When monoclinic KEuCr2O8 in C2/m, #12 is calculated with r²SCAN, the average K Bader charge is 0.91 e, the average Eu Bader charge is 2.21 e, the average Cr Bader charge is 2.20 e and the average O Bader charge is -0.94 e.